DFT results

formula & system & method & remark & result \\
\hline
gaseous InMe(dmae) & name: (2-dimethylaminoethoxo)(methyl)indium & ωB97M-V//ωB97X-D3(BJ) & not checked against measurements & vertical ionization potential 6.55 eV; adiabatic ionisation potential (AIP) 5.46 eV; electron affinity at the fixed neutral geometry 0.72 eV; adiabatic EA 1.32 eV; negative-ion vertical detachment energy 1.77 eV \\
single gas-phase pair of neutral P and Tl atoms & lowest-energy electronic state found & scalar-relativistic r2SCAN & - & HOMO level at 0.6 Å separation -2.46 eV; HOMO level at 0.7 Å separation -3.17 eV; HOMO level at 0.8 Å separation -6.03 eV; HOMO level at 0.9 Å separation -7.56 eV; HOMO level at 1 Å separation -7.02 eV; HOMO level at 1.1 Å separation -6.70 eV \\
clean W(110) & S atom (bonded to H and C, and to 2 W of the surface) of intact adsorbed MeSH, adsorption density 0.88 nm⁻² & RPBE ΔSCF on r2SCAN+rVV10 geometries & not checked against measurements; at best metastable, as a reacted form is lower & core-level S 2p3/2 binding-energy shift (relative to S bonded to H and C in gaseous MeSH, after adding the adsorbate-free surface's work function) -0.58 eV \\
unsupported 8-cation-layer HfO$_2$ (111) slab cleaved from the monoclinic P21/c phase & 2 F in place of one O, substitution density 4 per 49 Å² on each surface & r2SCAN+rVV10 & not checked against measurements; the k-mesh can miss a band edge & average ionization potential of the two surfaces 9.97 eV; electron affinity averaged over both surfaces 5.35 eV; computed band-gap energy (counting any surface states) 4.62 eV \\
α-cristobalite SiO$_2$(101) surface with 4.9 single silanol groups per nm² & C atom (in a molecule with no bond to the surface; bonded to 3 H and C) of intact adsorbed BuNH2, adsorption density 0.61 nm⁻² & r2SCAN ΔSCF on r2SCAN+rVV10 geometries & its lab check passed, but had no case like this & C 1s XPS peak position on a binding-energy scale zeroed at the adsorbate-free surface's vacuum level and calibrated with one measured line 290.25 eV \\
(0001) surface of β-Si$_3$N$_4$ with 6.0 OH and 6.0 NH groups per square nanometre & reaction OH* + aniline → NHPh* + H2O, 1.50 nm² supercell, gas pressure 10 Pa & transition-state theory on ωB97M-V//r2SCAN+rVV10 & r2SCAN+rVV10 missed its lab check on sticking probabilities; the slab has a lower form & log10 of net reaction events per site per second at 150 °C, disregarding competing reactions -23.4; log10 of net reaction events per site per second at 250 °C, disregarding competing reactions -19.2; log10 of net reaction events per site per second at 350 °C, disregarding competing reactions -16.3; log10 of net reaction events per site per second at 450 °C, disregarding competing reactions -14.2 \\
gas-phase dissociation Sn(OH)(dmamp) → Sn(OH) + dmamp & dmamp: 1-dimethylamino-2-methyl-2-propoxo & B2GP-PLYP-D3(BJ)//ωB97X-D3(BJ) & not checked against measurements & BDE(0 K) 4.42 eV \\
bare Si(001)-2×1 surface & reaction GeH2(g) → GeH2* (addition to dangling bonds; the Ge atom bridges the two sites) at neighbouring atoms of two dimers in one row (bare Si and bare Si), periodic surface cell, 2.36 nm² & HSE06-D3(BJ)//r2SCAN+rVV10 & not checked against measurements; a state with two lone dangling bonds may have a lower, spin-polarized form & E(product) − E(separated reactants) -3.03 eV \\
O_i in a melt-quenched a-InGaZnO$_4$ model, dT/dt = -3 K/ps during the quench & at a site where it rests at charge 0 as a peroxide ion, with O bonded to Ga at 1.89 Å, Zn at 2.01 Å, Ga at 2.27 Å, and O bonded to Ga at 1.96 Å, Zn at 2.26 Å & DFT (r2SCAN) & a learned potential made the glass; not checked against measurements, and a related check on crystals missed; a single hole may be bound too weakly; one site in one model & effective two-electron correlation energy (U_eff) 0.30 eV \\
dissociative electron attachment to gas-phase SnCl$_3$Br yielding SnCl$_3$⁻ + Br & - & ωB97M-V//ωB97X-D3(BJ) & not checked against measurements & thermochemical threshold E$_{th}$(0 K) -1.14 eV \\
gaseous B(vinyl)2 & name: divinylboron & ωB97M-V//ωB97X-D3(BJ) & - & energy change on structural relaxation of the cation after vertical ionization -0.19 eV; ΔE$_{relax}$ (anion, neutral geometry → anion geometry) -0.35 eV \\
an isolated pair of neutral Fe and Se atoms & lowest electronic state found, head-on collision, by centre-of-mass energy & scalar-relativistic PBE0 & not checked against measurements & turning-point distance for a collision energy of 1 eV 1.670 Å; turning-point distance for a collision energy of 3 eV 1.601 Å; turning-point distance for a collision energy of 10 eV 1.454 Å; turning-point distance for a collision energy of 30 eV 1.254 Å; turning-point distance for a collision energy of 100 eV 1.005 Å; turning-point distance for a collision energy of 300 eV 0.787 Å \\